Calculated properties

Compound & System & Functional & Remark & 0 K thermochemical limit for the reaction [eV] \\
\hline
gas-phase ion-pair dissociation e⁻ + WF2(NH2) → WF(NH2)⁺ + F⁻ + e⁻ & - & r²SCAN-D4//ωB97X-D3(BJ) & not checked against measurements; a ground state's spin is unsure & 9.90 \\
gas-phase dissociative ionization e⁻ + AlMe(OMe)2 → AlMe(OMe) + OCH3⁺ (rearranged) + 2 e⁻ & - & r²SCAN-D4//ωB97X-D3(BJ) & not checked against measurements & 12.06 \\
gas-phase dissociative ionization e⁻ + GeCl2(NHMe2) → GeCl2⁺ + HNMe2 + 2 e⁻ & - & r²SCAN-D4//ωB97X-D3(BJ) & not checked against measurements & 11.18 \\
gas-phase DI channel e⁻ + SbClBr → 2e⁻ + SbCl⁺ + Br & - & PBE0-D3(BJ)//ωB97X-D3(BJ) & not checked against measurements & 11.17 \\
gas-phase ion-pair formation e⁻ + ZrCp2 → ZrCp⁺ + Cp⁻ + e⁻ & - & PBE0-D3(BJ)//ωB97X-D3(BJ) & not checked against measurements & 8.47 \\
gas-phase dissociative ionization e⁻ + c-C5F8 → C5F7 (SMILES F[C]1C(F)=C(F)C(F)(F)C1(F)F) + F⁺ + 2 e⁻ & parent molecule: octafluorocyclopentene & ωB97M-V//ωB97X-D3(BJ) & - & 21.98 \\
gas-phase DI channel e⁻ + FeOBr2 → 2e⁻ + FeOBr⁺ + Br & - & ωB97M-V//ωB97X-D3(BJ) & not checked against measurements & 11.82 \\
gas-phase dissociative electron attachment e⁻ + ZnEt(OSiMe3) → Zn(OSiMe3)⁻ + C2H5 & - & B2GP-PLYP-D3(BJ)//ωB97X-D3(BJ) & not checked against measurements & 1.05 \\
gas-phase DEA pathway from SnCl4(OH2) to Cl plus a SnCl3(OH2)⁻ ion consisting of weakly bound subunits & - & ωB97M-V//ωB97X-D3(BJ) & not checked against measurements & -0.64 \\
gas-phase DEA channel CF3CH=CHF + e⁻ → CF3CHCF⁻ + H & parent molecule: (E)-1,3,3,3-tetrafluoropropene & r²SCAN-D4//ωB97X-D3(BJ) & not checked against measurements & 2.47 \\
CF3⁻ + La(CF3) fragmentation channel in DEA to gaseous La(CF3)2 & - & r²SCAN-D4//ωB97X-D3(BJ) & not checked against measurements; the neutral has a lower form & 1.72 \\
gas-phase dissociative ionization e⁻ + Zn(Me-amd)2 → Zn(Me-amd)⁺ + Me-amd + 2 e⁻ & Me-amd: N,N'-dimethylacetamidinato & r²SCAN-D4//ωB97X-D3(BJ) & not checked against measurements & 10.15 \\